Calculated properties

With DFT-PBEsol, we obtain for Lu2ZrIn (P4/mmm, #123) (remark: without LO-TO splitting) a highest optical phonon frequency at Γ of 149 1/cm. Calculations on SnSi3Ge4 (P3m1, #156) (at 1.5 GPa) with CHGNet 0.3.0 (machine-learned potential) (remark: without LO-TO splitting) yield a highest optical phonon frequency at Γ of 322 1/cm. With PET-OMat-S (machine-learned potential), we obtain for CdZnGe2As4 (I-4, #82) (remark: without LO-TO splitting) a highest optical phonon frequency at Γ of 251 1/cm. With vdW-DF2, we obtain for O1-nickel dioxide (P-3m1, #164) (uniaxial [1-100] strain of +0.8%) (remark: doubtful: it relaxed to a cell whose proportions differ from the given one's by over 8%; without LO-TO splitting) a highest optical phonon frequency at Γ of 591 1/cm.